Simulation summary

added Co atom in a-Si₂N₂O, EF = E_CBM − Eg/2
functional: PBEsol on r2SCAN geometries
remark: not checked against measurements; a learned potential made the glass; the guest binds to a flaw of the glass in some cells; this method may prefer other sites
most stable charge state: 0.00 e

added Ir atom in a-SiCN:H (H content 39 at.%), EF = E_CBM − Eg/2
functional: DD-PBE0 on r2SCAN geometries
remark: not checked against measurements; the glass is a bond-switching model
most stable charge state: 0.00 e

silicon (Fd3̄m), Fe interstitial at the Lomer dislocation, Burgers vector 1/2⟨110⟩, line along ⟨110⟩, glide plane (001), core structure: 5/7 ring, one defect per 15.4 Å of line
functional: HSE06 on r2SCAN geometries
remark: not checked against measurements; the crystal between the cell's cores is strongly sheared
most stable charge state (at the core, Fermi level at mid-gap): 1 e
most stable charge state (in the bulk, Fermi level at mid-gap): 1 e
transition level above the bulk valence band (+1/0, at the core): 0.78 eV
transition level above the bulk valence band (+1/0, in the bulk): 0.75 eV

added Rb atom in a-InGaZnO₄, EF = E_CBM − Eg/2
functional: PBEsol on r2SCAN geometries
remark: not checked against measurements; a learned potential made the glass
most stable charge state: 1 e